First-principles data

When Ca$_3$HgO$_4$ (space group C2/m) is calculated with r2SCAN+rVV10, the density is 5.45 g/cm³, the energy above competing phases is 6 meV/atom and the cohesive energy is 4.96 eV/atom. When Sr$_3$Mn$_4$Hg$_2$P$_6$ (space group C2/m) (transition: Néel) is calculated with r2SCAN linear response, the mean-field Néel temperature by linear response is 741 K.